Calculated properties

Task: estimate the optB88-vdW result for a neutral Si vacancy in CaMgSi (space group Pnma) (24-atom cell, from the pure elements) (remark: doubtful: it includes the strain energy of another functional's geometry).
Answer: defect formation enthalpy ΔH_f 2.4 eV